First-principles data

Calculations on rhombohedral MgAl₂S₄ (magnesium thioaluminate) [R-3m] with r2SCAN+D3(BJ) yield a compression modulus of 43 GPa.

With r2SCAN, we obtain for tetragonal PtCo₂Fe₉ [P4/mmm] a polycrystalline P-wave velocity of 5.860 km/s, a transverse elastic wave velocity in the polycrystal of 3.209 km/s and a Θ_D (elastic) of 465.2 K.

With WC, we obtain for cubic IrFe₄Ti [F-43m] (parallel spins) a theoretical bandgap of 0.0 eV.

With HSE06, we obtain for Ge2N2O [Cmc21] (+2.25% shear strain between [100] and [010]) an average nearest-neighbor distance ⟨d_NN⟩ of 1.778 Å, a min. N–1NN distance of 1.817 Å and a maximum first-shell N–neighbour separation r_max of 1.831 Å.